First-principles data

cubic Pt (No. 225), open [11-2] step on the (111) surface, no reconstruction, monolayer-high; DFT-PBEsol (remark: not checked against measurements; fitted to a few narrow terraces); inverse-square step repulsion constant A (A/w² contribution to the step energy per length at separation w): 1424 meV Å